Computed values

At the DFT-r2SCAN level, Zn4Au5 [P63/mcm] shows a distance between the nearest gold and zinc atoms of 2.61 Å and a shortest Au–Au distance of 2.76 Å. At the DFT-r2SCAN level, CePa2O7 [R-3m] shows a distance between the nearest protactinium and oxygen atoms of 2.09 Å and a distance between the nearest cerium and oxygen atoms of 2.31 Å. At the r2SCAN+U+rVV10 level, PdCuCl4 [C2/m] shows a distance between the nearest copper and chlorine atoms of 2.26 Å and a distance between the nearest palladium and chlorine atoms of 2.30 Å. At the DFT-r2SCAN level, SnNaRbF6 [Pbcn] shows a distance between the nearest tin and fluorine atoms of 1.97 Å, a distance between the nearest sodium and fluorine atoms of 2.19 Å and a distance between the nearest rubidium and fluorine atoms of 2.84 Å. At the DFT-r2SCAN level, GaPO3Se [P1] shows a distance between the nearest phosphorus and oxygen atoms of 1.53 Å, a distance between the nearest gallium and oxygen atoms of 1.84 Å and a distance between the nearest phosphorus and selenium atoms of 2.21 Å. At the DFT-r2SCAN level, Ca7Sn2GeN2 [Cmmm] shows a distance between the nearest calcium and nitrogen atoms of 2.27 Å, a shortest Sn–Sn distance of 3.12 Å and a distance between the nearest calcium and germanium atoms of 3.24 Å. At the DFT-r2SCAN level, Ba2Pd2Al3 [C2/m] shows a distance between the nearest palladium and aluminum atoms of 2.60 Å and a distance between the nearest barium and palladium atoms of 3.28 Å. At the DFT-r2SCAN level, ErSF [P4/nmm] shows a distance between the nearest erbium and fluorine atoms of 2.41 Å and a distance between the nearest erbium and sulfur atoms of 2.77 Å. According to DFT-r2SCAN, Al18Ta2Mg3 [Fd-3m] has a distance between the nearest tantalum and aluminum atoms of 2.61 Å, a shortest Al–Al distance of 2.72 Å, a distance between the nearest magnesium and aluminum atoms of 3.13 Å and a shortest Mg–Mg distance of 3.19 Å. According to DFT-r2SCAN, TaZr2 [C2/m] has a shortest Ta–Ta distance of 2.76 Å and a distance between the nearest zirconium and tantalum atoms of 2.96 Å. At the DFT-r2SCAN level, Pt8RuFe2 [C2/m] shows a distance between the nearest iron and platinum atoms of 2.66 Å and a distance between the nearest ruthenium and platinum atoms of 2.73 Å. At the DFT-r2SCAN level, PaLiN2 [I41/amd] shows a distance between the nearest lithium and nitrogen atoms of 2.26 Å and a distance between the nearest protactinium and nitrogen atoms of 2.26 Å. According to r2SCAN+U, PuBiY2O8 [Cmmm] has a distance between the nearest plutonium and oxygen atoms of 2.02 Å, a distance between the nearest bismuth and oxygen atoms of 2.06 Å and a distance between the nearest yttrium and oxygen atoms of 2.21 Å. According to r2SCAN+rVV10, CdKRb2Cl5 [Immm] has a distance between the nearest cadmium and chlorine atoms of 2.52 Å, a distance between the nearest rubidium and chlorine atoms of 3.18 Å and a distance between the nearest potassium and chlorine atoms of 3.63 Å. According to r2SCAN+rVV10, MgRaS2 [Pmmn] has a distance between the nearest magnesium and sulfur atoms of 2.46 Å and a distance between the nearest radium and sulfur atoms of 3.20 Å. At the DFT-r2SCAN level, Y2Rh2Al [Immm] shows a distance between the nearest rhodium and aluminum atoms of 2.53 Å and a distance between the nearest yttrium and rhodium atoms of 2.94 Å. According to DFT-r2SCAN, Pt3PrB [P4mm] has a distance between the nearest platinum and boron atoms of 2.10 Å and a distance between the nearest praseodymium and platinum atoms of 2.91 Å. According to r2SCAN+rVV10, CeSbOS2 [P21/m] has a distance between the nearest cerium and oxygen atoms of 2.35 Å and a distance between the nearest antimony and sulfur atoms of 2.42 Å. According to r2SCAN+rVV10, USr2K3Te6 [C2/m] has a distance between the nearest uranium and tellurium atoms of 3.02 Å, a distance between the nearest strontium and tellurium atoms of 3.31 Å and a distance between the nearest potassium and tellurium atoms of 3.45 Å. At the r2SCAN+rVV10 level, InBa3Se4Cl [I4/mcm] shows a distance between the nearest indium and selenium atoms of 2.55 Å, a distance between the nearest barium and selenium atoms of 3.10 Å and a distance between the nearest barium and chlorine atoms of 3.24 Å. According to DFT-r2SCAN, CoLa2Sr [R-3m] has a distance between the nearest lanthanum and cobalt atoms of 2.78 Å and a shortest Sr–Sr distance of 4.11 Å. According to DFT-r2SCAN, BaPd3Si [Imma] has a distance between the nearest palladium and silicon atoms of 2.43 Å and a distance between the nearest barium and palladium atoms of 3.15 Å. At the r2SCAN+rVV10 level, C11H18BNO5 [P21] shows a distance between the nearest hydrogen and oxygen atoms of 0.98 Å, a distance between the nearest hydrogen and nitrogen atoms of 1.03 Å, a distance between the nearest carbon and hydrogen atoms of 1.08 Å, a distance between the nearest carbon and oxygen atoms of 1.26 Å, a distance between the nearest boron and oxygen atoms of 1.37 Å and a shortest C–C distance of 1.39 Å. At the r2SCAN+rVV10 level, InTi3Se6 [R-3] shows a distance between the nearest titanium and selenium atoms of 2.55 Å and a distance between the nearest indium and selenium atoms of 3.12 Å. At the DFT-r2SCAN level, WV2 [Fd-3m] shows a shortest V–V distance of 2.46 Å and a distance between the nearest vanadium and tungsten atoms of 2.89 Å. According to r2SCAN+rVV10, Zr4SrTe8 [C2/m] has a distance between the nearest zirconium and tellurium atoms of 2.89 Å and a distance between the nearest strontium and tellurium atoms of 3.24 Å. At the DFT-r2SCAN level, Fe2Co4GaSi [R-3m] shows a distance between the nearest cobalt and silicon atoms of 2.38 Å, a distance between the nearest iron and cobalt atoms of 2.40 Å and a distance between the nearest cobalt and gallium atoms of 2.46 Å. At the r2SCAN+U level, Mn2NiO6 [P-31m] shows a distance between the nearest manganese and oxygen atoms of 1.87 Å and a distance between the nearest nickel and oxygen atoms of 2.02 Å. According to DFT-r2SCAN, Y2PdSe [Cmcm] has a distance between the nearest yttrium and selenium atoms of 2.89 Å and a distance between the nearest yttrium and palladium atoms of 2.91 Å. According to DFT-r2SCAN, RhV6As [Pm-3] has a shortest V–V distance of 2.37 Å, a distance between the nearest vanadium and arsenic atoms of 2.65 Å and a distance between the nearest vanadium and rhodium atoms of 2.65 Å. At the DFT-r2SCAN level, AgAu2Sb [Pmmm] shows a distance between the nearest gold and antimony atoms of 2.82 Å and a distance between the nearest gold and silver atoms of 2.87 Å. At the DFT-r2SCAN level, Ni14TiSb [P4/mmm] shows a shortest Ni–Ni distance of 2.44 Å, a distance between the nearest nickel and antimony atoms of 2.52 Å and a distance between the nearest titanium and nickel atoms of 2.52 Å.